Computed values

We ran BEEF-vdW on the (101) surface of Fe6Co (I4/mmm) (8.3 Å film) and found that its work function φ is 4.16 eV.
We ran PBEsol on the (100) surface plane of SrAgZn2In (Imm2) (8.6 Å film) and found that its work function φ is 3.44 eV.